Computed values

- alpha-trisilicon tetranitride, Al at an interstitial site: HSE06 nearest-neighbor Al-N distance (charge state -5) 1.80 angstrom